Calculated properties

Compound	Case	Functional	Cell volume divided by the number of cation sites [Å3]	Ratio of the c to the a lattice parameter	Average in-plane normal stress, (σ$_{1}$ + σ$_{2}$)/2, tension positive [GPa]
planar-constrained hexagonal h-Al$_{0.75}$Sc$_{0.25}$N doped with Hf on 6.25% of cation sites and charge-balanced by 2.08% cation vacancies	epitaxially strained to the (0001) plane of the wurtzite phase at 0% biaxial strain, single Al$_{32}$Sc$_{12}$Hf$_{3}$N$_{48}$ SQS	r2SCAN+rVV10	20.86	1.373	-21.0